{"formula": "TaNb₂W₂Mo", "sg": "Amm2", "xc": "DFT (LDA)", "density of states within about 0.2 eV of the Fermi level [states/eV per atom]": 0.644}
{"formula": "Fr₂MnI₂Cl₄", "sg": "I4/mmm", "xc": "hybrid DFT (HSE06)", "volume [Å³/atom]": 36.1}
{"formula": "Pt₂Cu₂AsPS₄", "sg": "Cm", "xc": "DFT (r2SCAN)", "density of states within about 0.2 eV of the Fermi level [states/eV per atom]": 0.056}
{"formula": "CdZn₅Se₂Te₄", "sg": "P3m1", "xc": "DFT-PBEsol", "lowest optical phonon at the zone centre (negative if imaginary) [cm⁻¹]": 23.81}
{"formula": "Cs2NaInBr5Cl", "sg": "I4mm", "xc": "DFT (LDA)", "volume [Å³/atom]": 31.3}
{"formula": "Ti₃Sn", "sg": "Pm-3m", "case": "+1.6% (001) biaxial strain", "xc": "hybrid DFT (HSE06)", "lowest optical phonon at the zone centre (negative if imaginary) [cm⁻¹]": 104.9}
{"formula": "KIn3F4", "sg": "Pm", "xc": "AM05", "volume [Å³/atom]": 20.4}
{"formula": "beta-digallium triselenide", "xc": "DFT-PBEsol", "remark": "doubtful", "static dielectric constant": 12.3}